[r2SCAN meta-GGA] CsCuFe2Se3S (No. 44): volume = 24.2 Å³/atom
[r2SCAN meta-GGA] La6Gd2O11 (No. 164): volume = 17.2 Å³/atom
[r2SCAN meta-GGA] Ta6GeBi (No. 129): volume = 19.4 Å³/atom
[r2SCAN+rVV10] SnAs2O5 (No. 13): volume = 13.6 Å³/atom